DFT results

GaN(0001), with three F for every four top Ga atoms, reaction GaCl* + F* + SiCl4(g) → GaCl2* + SiFCl3(g) at a top Ga atom (originally bonded to 3 N and 3 F), A = 1.40 nm² per surface cell by r²SCAN+rVV10 (remark: not checked against measurements; the polar slab has an unscreened field) -> reaction energy for uptake of the ligand -0.92 eV
Si(100)-(2×1) surface with every surface dimer terminated by one Cl per atom, etch step (*Ge)2SiCl2 + Cl2(g) → (*Ge)SiCl3 + *GeCl (Cl2 breaking the Si-Ge back bond; once the site has reacted with 1 Cl2; Ge in place of three of the site's Si neighbours), A = 1.18 nm² per surface cell by transition-state theory on ωB97M-V//r²SCAN+rVV10 (remark: r2SCAN+rVV10 missed its lab check on barriers; a lower path may exist; includes the strain of a crowded layer) -> log10 of the pseudo-first-order rate constant in s⁻¹ per free site, from the gas at 1 Torr and 25 °C -6.8, log10 of the pseudo-first-order rate constant in s⁻¹ per free site, from the gas at 1 Torr and 250 °C -2.9, log10 of the pseudo-first-order rate constant in s⁻¹ per free site, from the gas at 1 Torr and 600 °C -0.7, common logarithm of the elementary-step rate constant in s⁻¹ at 25 °C, referenced to the adsorbed state -0.4, common logarithm of the elementary-step rate constant in s⁻¹ at 250 °C, referenced to the adsorbed state 4.8
clean Cu(100), ordered monolayer of the phosphonic acid C12H27O3P (R-PO(OH)2 → RPO3* + H2, R = dodecyl), 5.26 molecules/nm², 2 per cell by rev-vdW-DF2 (remark: this kind of calculation missed its lab check; such changes were mostly too negative) -> coating-induced work function change 0.32 eV
α-cristobalite SiO$_{2}$(101) with a single-silanol density of 4.9 nm⁻², band of the rock of CH3 bonded to C (mixed with the bend of CH bonded to two C and Hf; the higher in wavenumber of 2 such; 3 modes per cell) at the reacting site after the step O-H* + Hf(MeCp)2Me(OMe) → O-Hf(MeCp)2(OMe)* + CH4, A$_{cell}$ = 1.6 nm² by DFT-PBEsol (remark: such values missed their lab check in r2SCAN+rVV10; the product may have lower forms) -> intensity-weighted mean harmonic frequency 1007 cm⁻¹
one sodium atom on an unsupported, defect-free monolayer of 1T-TiS$_{2}$ by r²SCAN+rVV10 (remark: not checked against measurements) -> penetration barrier through the sheet from the landing site 4.49 eV
two-step (EtCp)2MoH2–HCHO sequence for thermal ALD of Mo on Mo(110), doses: 10 Pa for 2 s then 100 Pa for 10 s, with 5 s purges by a mean-field microkinetic model on r²SCAN+rVV10//rev-vdW-DF2 (worse than guessing on published processes) (remark: this model missed its lab check; the precursor already loosens a ligand as it lands; the model has no sink for the precursor's carbon, so any that stays limits growth; saturation is unsure, as dense layers rebuild the surface; no growth of Mo, with solid C favoured; that may be false, as this functional puts deposition too far uphill) -> net number of Mo atoms deposited per unit area per cycle at 100 °C 0.00 atoms/nm², net number of Mo atoms deposited per unit area per cycle at 200 °C 0.00 atoms/nm², net number of Mo atoms deposited per unit area per cycle at 300 °C 0.00 atoms/nm², net number of Mo atoms deposited per unit area per cycle at 400 °C 0.00 atoms/nm²
Mo in place of one Si atom in the top plane of the Si-terminated NiSi2(111) surface, Mo relaxes off the site by RPBE on rescaled rev-vdW-DF2 geometries (remark: the same calculation in rev-vdW-DF2 missed its lab check on pure metals) -> substitution energy E$_{sub}$ (Mo on the Si site, elemental solid reference states) 0.26 eV, solute segregation energy (zero at the corresponding site 4.6 Å deep, negative where this site is more stable) -0.41 eV
Si-terminated IrSi(011) slab with one Ti atom substituted for Si in its uppermost atomic plane, cell edges b₀ < a₀ < c₀ by RPBE on rescaled rev-vdW-DF2 geometries (remark: the same calculation in rev-vdW-DF2 missed its lab check on pure metals; reference state: a whole plane shifted sideways, so it may depend on the slab's size) -> solute segregation energy (zero at the corresponding site 4.5 Å deep, negative where this site is more stable) 0.01 eV